Calculated properties

KLaCu2B2Se6 (space group P-3) by HSE06 hybrid DFT -> theoretical smallest direct band-gap energy Eg,dir 2.77 eV, theoretical energy gap including spin-orbit interaction 2.69 eV, ρ 3.91 g/cc, decomposition energy (negative if stable) 71 meV/atom